{"formula": "Ga₄AlSb₅", "sg": "Cm", "xc": "DFT-PBEsol", "remark": "doubtful: it relaxed to a cell whose proportions differ from the given one's by over 8%", "lowest Γ-point phonon frequency excluding acoustic modes (imaginary reported as negative) [cm-1]": 30.71}
{"formula": "YRh6Ge4", "sg": "P-6m2", "xc": "SevenNet-0 (machine-learned potential)", "lowest Γ-point phonon frequency excluding acoustic modes (imaginary reported as negative) [cm-1]": 75.70}
{"formula": "Sc₃As₂S", "sg": "P3̄m1", "xc": "DFT-PBEsol", "lowest Γ-point phonon frequency excluding acoustic modes (imaginary reported as negative) [cm-1]": 123.4}
{"formula": "Nb₂BiS₆", "sg": "C2/m", "xc": "MACE-MPA-0 (machine-learned potential)", "remark": "doubtful: it relaxed to a cell whose proportions differ from the given one's by over 8%", "lowest Γ-point phonon frequency excluding acoustic modes (imaginary reported as negative) [cm-1]": -36.98}
{"formula": "Hf2ZrCo9", "sg": "R-3m", "xc": "PET-OMat-S (machine-learned potential)", "lowest Γ-point phonon frequency excluding acoustic modes (imaginary reported as negative) [cm-1]": 72.28}
{"formula": "Ti3VC3N", "sg": "R3m", "xc": "DFT-PBEsol", "lowest Γ-point phonon frequency excluding acoustic modes (imaginary reported as negative) [cm-1]": 164.9}
{"formula": "Cs₃KAg₂P₂", "sg": "Pm", "xc": "DFT-PBEsol", "lowest Γ-point phonon frequency excluding acoustic modes (imaginary reported as negative) [cm-1]": 43.81}
{"formula": "BiSbTe", "sg": "Pnma", "xc": "vdW-DF2", "lowest Γ-point phonon frequency excluding acoustic modes (imaginary reported as negative) [cm-1]": 18.44}
{"formula": "V₂Ir₃Ag", "sg": "P4/mmm", "xc": "PET-OMAD-S (machine-learned potential)", "lowest Γ-point phonon frequency excluding acoustic modes (imaginary reported as negative) [cm-1]": 57.15}
{"formula": "Ba₂Cu₂NiO₂Se₂", "sg": "I4/mmm", "xc": "SevenNet-l3i5 (machine-learned potential)", "lowest Γ-point phonon frequency excluding acoustic modes (imaginary reported as negative) [cm-1]": 45.42}
{"formula": "MnCo₃Ni₁₂", "sg": "P4/mmm", "xc": "MEAM (force field)", "lowest Γ-point phonon frequency excluding acoustic modes (imaginary reported as negative) [cm-1]": 82.36}
{"formula": "YCuC", "sg": "P4₂/mmc", "xc": "hybrid DFT (HSE06)", "lowest Γ-point phonon frequency excluding acoustic modes (imaginary reported as negative) [cm-1]": 84.82}
{"formula": "CaInI₃", "sg": "P2₁/m", "xc": "rVV10", "lowest Γ-point phonon frequency excluding acoustic modes (imaginary reported as negative) [cm-1]": 30.34}
{"formula": "Cu₂Au₃Sb", "sg": "Cmmm", "xc": "HSE12s", "lowest Γ-point phonon frequency excluding acoustic modes (imaginary reported as negative) [cm-1]": 30.34}
{"formula": "Sr₂GaP₂O₈F₂", "sg": "P2₁/c", "xc": "DFT (r2SCAN)", "lowest Γ-point phonon frequency excluding acoustic modes (imaginary reported as negative) [cm-1]": 60.68}
{"formula": "C2H8FN4O4P", "sg": "Cc", "xc": "rVV10", "lowest Γ-point phonon frequency excluding acoustic modes (imaginary reported as negative) [cm-1]": 29.03}
{"formula": "Pd3Zn2In", "sg": "P4/mmm", "xc": "PET-MAD-S 1.6 (machine-learned potential)", "lowest Γ-point phonon frequency excluding acoustic modes (imaginary reported as negative) [cm-1]": 74.71}
{"formula": "Sr₂Pt₃LiAs₄", "sg": "P4̄m2", "xc": "hybrid DFT (HSE06)", "lowest Γ-point phonon frequency excluding acoustic modes (imaginary reported as negative) [cm-1]": 50.20}
{"formula": "MgHgSn2P4", "sg": "I-4", "xc": "PET-OMAD-S (machine-learned potential)", "lowest Γ-point phonon frequency excluding acoustic modes (imaginary reported as negative) [cm-1]": 53.99}
{"formula": "YGaSnSi", "sg": "P4/mmm", "xc": "hybrid DFT (HSE06)", "lowest Γ-point phonon frequency excluding acoustic modes (imaginary reported as negative) [cm-1]": 55.07}
{"formula": "PtCu₆", "sg": "R3̄", "xc": "GFN1-xTB (tight binding)", "lowest Γ-point phonon frequency excluding acoustic modes (imaginary reported as negative) [cm-1]": 76.54}
{"formula": "Mn₂Fe₅Co", "sg": "Imm2", "xc": "MEAM (force field)", "lowest Γ-point phonon frequency excluding acoustic modes (imaginary reported as negative) [cm-1]": 82.64}
{"formula": "InSbS₂", "sg": "P2/m", "xc": "PET-MAD-S 1.6 (machine-learned potential)", "lowest Γ-point phonon frequency excluding acoustic modes (imaginary reported as negative) [cm-1]": 23.50}
{"formula": "Ga2AlPSe3", "sg": "Cm", "xc": "PET-MAD-S 1.6 (machine-learned potential)", "lowest Γ-point phonon frequency excluding acoustic modes (imaginary reported as negative) [cm-1]": 54.71}